[PBEsol] Ge, Sb_{Ge}–Si_{Ge} complex, exp. lattice, q = +1, C3v: mean distance from Si to 3 Ge neighbours (for the defect's Si, 64-site cell, one k-point) = 2.401 Å